compound	case	method	remark	result
bare β-Si3N4(0001)	surface Si atom (bonded to H and 3 N; 0.2 Å below the adsorbate-free surface's top heavy atom; Si-N 1.64 to 1.79 Å; one of 2 alike) beside reacted trisilylamine (split into H6NSi3 (on N and Si) and 3 × H (on Si)), coverage 0.67 per nm²	r2SCAN+rVV10	the surface is metastable, as it has a lower form; other products may be lower	length of the Si–H bond 1.48 Å
2×1-reconstructed Ge(100) slab with both atoms of every dimer singly H-terminated	Si atom (in C4H13N2Si; bonded to H and 2 N, and to Ge of the surface) of the adsorbed product of the step Ge-H* + SiH(NMe2)3 → Ge-SiH(NMe2)2* + HNMe2, coverage = 0.78/nm2	r2SCAN+rVV10	the product may have lower forms	length of the Si–H bond 1.48 Å; length of the Si–N bond 1.72 Å; silicon–germanium bond distance to the surface 2.39 Å; perpendicular height above the outermost heavy atom of the adsorbate-free substrate 2.4 Å
bare 4H-SiC(11-20)	surface Si atom (bonded to H and 3 C; level with the adsorbate-free surface's top heavy atom) beside reacted SiH4 (split into SiH3 (on C) and H (on Si)), coverage = 0.93/nm2	r2SCAN+rVV10	other products may be lower	length of the Si–H bond 1.48 Å; min. Si-C bond distance 1.82 Å; length of the longest silicon–carbon bond 1.92 Å
hydroxylated (0001) surface of α-Al<sub>2</sub>O<sub>3</sub> with a bridging OH density of 15.3 nm⁻²	Si atom (in SiH; bonded to H, and to 3 O of the surface) of the adsorbed product of the step O-H* + (O)2SiHCl* → (O)3SiH* + HCl (earlier: SiHCl3 binds at O-H and loses Cl as HCl, then the grafted group loses Cl as HCl to another O-H), coverage = 0.73/nm2	r2SCAN+rVV10	the product may have lower forms	length of the Si–H bond 1.47 Å; minimum Si–O bond distance to the substrate 1.60 Å; longest adsorbate–surface Si–O bond 1.67 Å; perpendicular height above the outermost heavy atom of the adsorbate-free substrate 0.7 Å